glassy B0.62Ca0.21Si0.17O0.87N0.41 by r2SCAN+rVV10 (remark: a learned potential made the glass) => average bond length d_avg 1.806 Å, formation energy per atom (E_form) -2.218 eV/atom
glassy P2O5-doped SiO2 (11.1 mol% P2O5) by r2SCAN+rVV10 (remark: a learned potential made the glass; this method failed its lab check; its conductivities tend to be low) => Allen-Feldman thermal conductivity at 600 K 1.05 W m⁻¹ K⁻¹